DFT results

Formula & Space group & System & Theory & Remark & Result \\
\hline
IrPt3Sb8 & R-3 & Sb-site Bi (next to 3 Pt and 1 Sb), x_Bi = 12.5% & GGA-PBEsol & doubtful & electronic density of states near the Fermi level (within about 0.4 eV) 0.411 states/eV per atom \\
YSc4AlN6 & P3m1 & - & GGA-PBEsol & - & second-order elastic constant C33 435.8 GPa; second-order elastic constant C44 143.8 GPa; ν (Hill average) 0.218 \\
Sc4HfRu & P4/mmm & - & r²SCAN & - & enthalpy of formation -0.23 eV atom⁻¹ \\
TiV2 & - & (10-10) film, thickness ≈ 13 Å, Ta substituted for the outermost V & SOGGA & - & electronic density of states near the Fermi level (within about 0.2 eV) 1.674 states/eV per atom \\
lithium cyanide(0 1 0) surface & Pnma & film 9.1 angstroms in thickness & r²SCAN & - & computed band gap 6.21 eV \\
KAg2PSe4(1 0 0) surface & I-42m & film 6.8 angstroms in thickness & HSE & - & conduction band minimum below the vacuum level 3.08 eV \\
PtPd2Au(11-20) surface & R-3m & film 11.1 angstroms in thickness & HSE & doubtful: it includes the strain energy of another functional's geometry & γ_surf 1.50 J m-2 \\
CsNa2H2F & Immm & neutral F vacancy, 30-atom cell, from the pure elements & DFT-LDA & doubtful: it includes the strain energy of another functional's geometry & defect formation enthalpy ΔHf 6.19 eV \\